Simulation summary

With r²SCAN, we obtain for Na3Th(CO3)4 [R32] a mean atomic volume of 12.3 A^3/atom.

With r²SCAN, we obtain for K2MgHfS4 [P2/m, no. 10] a mean atomic volume of 22.9 A^3/atom.

With r²SCAN, we obtain for CuZnSe2 [Pmn21, no. 31] a mean atomic volume of 21.4 A^3/atom.

With r²SCAN, we obtain for YMg4Ag5 [P4/mmm] a mean atomic volume of 19.2 A^3/atom.

With r²SCAN, we obtain for Mg6In5 [Cmmm, no. 65] a mean atomic volume of 23.9 A^3/atom.

With r²SCAN, we obtain for BaAgAuGa2 [Imm2] a mean atomic volume of 23.2 A^3/atom.

Calculations on C28H30N4O4 [P-1, no. 2] with r2SCAN+rVV10 yield a mean atomic volume of 8.8 A^3/atom.

Calculations on Rb3Mn2InCl9 [P-3m1, no. 164] with r2SCAN+U+rVV10 yield a mean atomic volume of 27.0 A^3/atom.